Simulation summary

formula & symmetry & case & functional & remark & result \\
\hline
monoclinic HfO2 & P21/c & Nb on Hf's site, net spin 1 μB at charge 0 and 2 μB at charge -1 & HISS & the host also self-traps holes; such values missed their lab check & E$_{em}$^vert (h⁺ capture, initial q = -1) 4.03 eV; vertical optical ionization energy, hole to the valence band, initial charge state 0 6.05 eV \\
beta-Ga$_{2}$O$_{3}$ & C2/m & N replacing O, O site with 3 Ga ligands, mean bond length 1.91 Å, net spin moment 1 μB when the charge is +2 and 0 μB when it is +1, metastable geometry at charge +1 & HSE06 & the host also self-traps holes; such energies were too low in their lab check & E$_{em}$^vert (h⁺ capture, initial q = +1) 0.26 eV; vertical optical ionization energy, hole to the valence band, initial charge state +2 3.74 eV \\
GaN & - & vacancy–In defect pair (Vac$_{\mathrm{N}}$–In$_{\mathrm{Ga}}$), total magnetic moment 0 μB for q = +3 and 1 μB for q = +2 & HISS & such values missed their lab check & vertical transition energy for radiative electron capture, initial charge state +3 2.60 eV; vertical optical ionization energy, hole to the valence band, initial charge state +3 1.46 eV \\
InGaZnO4 & P2/m & Ir on Ga's site, with its cations ordered, net spin 0 μB at charge +2 and 1 μB at charge +1 & HISS & such values missed their lab check & vertical transition energy for radiative electron capture, initial charge state +2 0.92 eV; vertical photoionization energy for electron emission from charge state +1 3.66 eV; E$_{em}$^vert (h⁺ capture, initial q = +1) 0.38 eV; vertical optical ionization energy, hole to the valence band, initial charge state +2 3.13 eV \\
β-Si$_{3}$N$_{4}$ & P6$_{3}$/m & Ge replacing N, at the N site with 3 Si neighbors (average distance 1.73 Å), spin moment 1 μB in the +2 charge state and 0 μB in the +1 charge state & DD-r2SCAN & one charge is never the lowest (negative U); such values missed their lab check & vertical transition energy for radiative electron capture, initial charge state +2 5.21 eV; vertical optical ionization energy, hole to the valence band, initial charge state +2 1.74 eV \\
α-quartz SiO$_{2}$ & P3$_{2}$21 & Au interstitial defect, total magnetic moment 1 μB for q = +2 and 0 μB for q = +1 & HSE06 & such energies were too low in their lab check & vertical transition energy for radiative electron capture, initial charge state +2 5.97 eV; vertical optical ionization energy, hole to the valence band, initial charge state +2 1.85 eV \\
diamond cubic Si & Fd-3m & Re on Si's site, net spin 2 μB at charge +1 and 1 μB at charge 0 & HISS & such values missed their lab check & vertical transition energy for radiative electron capture, initial charge state +1 1.11 eV; vertical photoionization energy for electron emission from charge state 0 1.24 eV; E$_{em}$^vert (h⁺ capture, initial q = 0) 0.18 eV; vertical optical ionization energy, hole to the valence band, initial charge state +1 0.31 eV \\
HfSiO4 & I41/amd & vacancy of O, net spin 1 μB at charge +1 and 0 μB at charge 0 & HISS & one charge is never the lowest (negative U); such values missed their lab check & vertical transition energy for radiative electron capture, initial charge state +1 2.86 eV; vertical photoionization energy for electron emission from charge state 0 5.97 eV; E$_{em}$^vert (h⁺ capture, initial q = 0) 2.24 eV; vertical optical ionization energy, hole to the valence band, initial charge state +1 5.35 eV \\
α-Al$_{2}$O$_{3}$ & R$\bar{3}$c & Rh replacing Al, total magnetic moment 1 μB for q = +1 and 0 μB for q = 0 & r2SCAN & such energies were too low in their lab check & vertical transition energy for radiative electron capture, initial charge state +1 5.15 eV; vertical photoionization energy for electron emission from charge state 0 6.91 eV; E$_{em}$^vert (h⁺ capture, initial q = 0) 0.24 eV; vertical optical ionization energy, hole to the valence band, initial charge state +1 2.00 eV \\
AlN & - & Ca replacing Al, total magnetic moment 1 μB for q = 0 and 0 μB for q = -1 & DD-r2SCAN & such values missed their lab check & vertical transition energy for radiative electron capture, initial charge state 0 4.19 eV; vertical photoionization energy for electron emission from charge state -1 5.91 eV; E$_{em}$^vert (h⁺ capture, initial q = -1) 0.74 eV; vertical optical ionization energy, hole to the valence band, initial charge state 0 2.45 eV \\
4H-SiC & P63mc & F on C's site, on the quasi-cubic site of C, net spin 1 μB at charge +2 and 0 μB at charge +1 & DD-r2SCAN & one charge is never the lowest (negative U); such values missed their lab check & vertical transition energy for radiative electron capture, initial charge state +2 1.60 eV; vertical photoionization energy for electron emission from charge state +1 3.38 eV; E$_{em}$^vert (h⁺ capture, initial q = +1) 0.12 eV; vertical optical ionization energy, hole to the valence band, initial charge state +2 1.90 eV \\
Ge & - & substitutional Co, total magnetic moment 1 μB for q = 0 and 2 μB for q = -1 & r2SCAN & may be a broken-symmetry spin state; depends on the cell's size; such energies were too low in their lab check & vertical transition energy for radiative electron capture, initial charge state 0 0.26 eV; vertical photoionization energy for electron emission from charge state -1 0.31 eV; E$_{em}$^vert (h⁺ capture, initial q = -1) 0.13 eV; vertical optical ionization energy, hole to the valence band, initial charge state 0 0.19 eV \\
monoclinic ZrO$_{2}$ & P2$_{1}$/c & O vacancy defect, at the O site with 3 Zr neighbors (average distance 2.09 Å), spin moment 0 μB in the +2 charge state and 1 μB in the +1 charge state & r2SCAN & the host also self-traps holes; such energies were too low in their lab check & E$_{em}$^vert (h⁺ capture, initial q = +1) 1.79 eV; vertical optical ionization energy, hole to the valence band, initial charge state +2 3.88 eV \\
zinc-blende SiGe & - & Pd replacing Si, ordered-alloy cell, N↑ − N↓ equivalent to 1 μB with defect charge +1 and 0 μB with defect charge 0 & HISS & the same atoms are lower as another defect; the spin is unsure; a lower electronic state was found; such values missed their lab check & vertical transition energy for radiative electron capture, initial charge state +1 0.76 eV; vertical photoionization energy for electron emission from charge state 0 1.16 eV; E$_{em}$^vert (h⁺ capture, initial q = 0) 0.19 eV; vertical optical ionization energy, hole to the valence band, initial charge state +1 0.59 eV \\